Simulation summary

Crystal, System, Method, Remark, E_vac(P+ face) − E_vac(P− face) [eV]
"polar o-HfO2 (011) (bulk Pmn2_1, free-standing slab, 5 cation layers)", "indexed on a 3.4 × 5.1 × 3.8 Å cell, with 4 H2O taken up on each face per 43 Å² cell, faces named by its polarization as cut", r2SCAN on r2SCAN+rVV10 geometries, "not checked against measurements; the film left that phase as it relaxed, and what it became depends on the search; some molecules are loosely bound and turn easily; sensitive to the arrangement of H", 0.90